Calculated properties

r²SCAN gives Al2Pd3Sr(10-10) surface (P6/mmm, hexagonal) (top layer Al, then 2 Pd and, on the other side, top layer SrPd, then Al) a mean surface energy of 1.28 J/m² and a mean tensile surface stress averaged over directions of 1.6 N/m. r²SCAN gives Fe12LaB6(10-11) surface (R-3m, rhombohedral) (top layer La, then 2 Fe and, on the other side, top layer 2 Fe, then Fe) a mean surface energy of 2.15 J/m² and a mean tensile surface stress averaged over directions of 0.5 N/m. r²SCAN predicts that Al8Fe4Sc(101) surface (I4/mmm, tetragonal) (top layer ScFe2Al2, then Al and, on the other side, top layer Al, then Al and Fe2Al2) has a mean surface energy of 1.91 J/m² and a mean tensile surface stress averaged over directions of 0.6 N/m. r²SCAN gives CZTS(110) surface (I-4, tetragonal) (top layer CuSnS2, then S and, on the other side, top layer S, then CuZn) a mean surface energy of 0.58 J/m² and a mean tensile surface stress averaged over directions of 0.4 N/m.